DFT results

monoclinic HfO2, H-N pair (H_i–N_i), charge +1, spin 1/2, about C1 symmetry, nucleus: O with 1 N at 1.35 Å and 3 Hf at 2.17 to 2.33 Å, 1.35 Å from the atom with the most spin | HSE06 hybrid DFT (remark: this charge is never the stable one) | isotropic ¹⁷O hyperfine constant A_iso -20.5 MHz | b(¹⁷O) in A∥ = a + 2b -33.1 MHz | electric quadrupole interaction constant eQV_zz/h of O-17 -11.1 MHz | asymmetry parameter of the electric-field-gradient (EFG) tensor 0.33 | net unpaired spin inside the atomic Voronoi polyhedron 0.171 electrons | net s-electron spin within the atom's projector augmented-wave sphere 0.003 electrons
AlH(CH3)F adsorbed on the Al/Rh termination of RhAl(110) | optB88-vdW//rev-vdW-DF2 (remark: the same calculation in rev-vdW-DF2 missed its lab check on binding energies) | Gibbs free energy change on adsorption (harmonic) at 200 °C and 10 Pa -1.32 eV | Gibbs free energy change on adsorption (harmonic) at 300 °C and 10 Pa -1.06 eV | Gibbs free energy change on adsorption (harmonic) at 400 °C and 10 Pa -0.79 eV
amorphous SiO2 with 4.1 OH per nm², reaction [C11H19O2]* + HfCp(NMe2)3 → NMe2* + [C11H19O2]Hf(C5H5)(NMe2)2* (HfCp(NMe2)3 = (cyclopentadienyl)tris(dimethylamido)hafnium) at a full inhibitor layer of 2,2,6,6-tetramethyl-3,5-heptanedione (enol) (bound by Hthd + OH* → C11H19O2* + H2O; 1.4 per nm²), less one molecule per cell,, 1.45 nm² cell | r²SCAN+rVV10 (remark: an unconfirmed saddle; one patch of a glass that a learned potential made; the slab has a lower form) | q_Bader of the reacting Si atom at the transition state 3.30 e | q_Bader of the reacting O atom at the transition state -1.31 e | q_Bader of the reacting Hf atom at the transition state 2.40 e | q_Bader of the reacting N atom at the transition state -1.39 e
SiCl3OH adsorbed on Si-terminated hexagonal MoSi2(10-11) | optB88-vdW//rev-vdW-DF2 (remark: the same calculation in rev-vdW-DF2 missed its lab check on binding energies) | Gibbs free energy change on adsorption (harmonic) at 200 °C and 10 Pa 0.61 eV | Gibbs free energy change on adsorption (harmonic) at 300 °C and 10 Pa 0.86 eV | Gibbs free energy change on adsorption (harmonic) at 400 °C and 10 Pa 1.11 eV
Al7BN8 [Cm], Hf on B's site, an ordered alloy | r2SCAN meta-GGA | QTAIM charge of the Hf atom with the defect in the +1 charge state 2.37 e
anatase TiO2 with 1 Er for Ti and 1 Ta for Ti in 8 formula units, lowest arrangement found, stress-free, space group P1, the ideal anatase cell's axes a ≤ b, single domain at 0 K and fixed strain | r²SCAN+rVV10 with its own Born charges and ε∞ (remark: this method missed its lab check; the cell is polar, so this may be a frozen ferroelectric's response) | ε_s along a 52.3 | static permittivity ε_b 67.6 | static dielectric tensor component ε_cc 22.2
the reaction CH3C(CH)OH* → CH3C(CH)O* + H* on Ni/Si-terminated NiSi(111) | r²SCAN+rVV10//rev-vdW-DF2 (remark: the same calculation in rev-vdW-DF2 missed its lab check) | E_a from the adsorbed reactant 0.64 eV
CH3NC(CH2)NCH3 adsorbed on Si-terminated CoSi2(111) | rev-vdW-DF2 (remark: this method missed its lab check) | formation energy E_f with respect to gaseous CH4, NH3 and H2 3.60 eV
Co native oxide surface model: wurtzite CoO(0001), 5.7 OH/nm², all bridging, bis(ethylcyclopentadienyl)ruthenium adsorbed on a full inhibitor layer of acetylacetone (enol) (bound by Hacac + OH* → C5H7O2* + H2O; 2.8 per nm²), less one molecule per cell,, surface cell area 1.40 nm² | r²SCAN+rVV10 | shortest distance from the molecule's H to the surface's O 2.11 Å | Ru height of the precursor above the pristine layer's top heavy atom 1.2 Å | net QTAIM (Bader) charge of the adsorbed species 0.00 e
the third transition state in the aqueous cleavage of the Si-O bond of Si(OH)3-OSn(OH)3 (a cluster model of a silicate of Sn) by H3PO4, 3 further explicit waters, etchant at 1 mol/L, associative path; at this point: H transfer | B3LYP-D4/C-PCM | distance between the central Si and the leaving O 1.691 Å | imag. freq. (abs. value) 817 cm^-1
free pair of neutral silver and iodine atoms, lowest state found, impact parameter b = 0, vs. E_cm | scalar-relativistic MP2 (remark: not checked against measurements; less sure, as one determinant describes the pair poorly) | classical turning point at 300 eV 0.987 Å
tetragonal (P42/nmc) HfO2 with Lu on 3.12% of the cation sites and Nb on 3.12% of the cation sites, stress-free, one quasi-random Hf30LuNbO64 cell | r2SCAN meta-GGA (remark: not checked against measurements; the atoms moved further after the cell was relaxed, which leaves some stress) | average high-frequency dielectric constant ε_∞ 4.75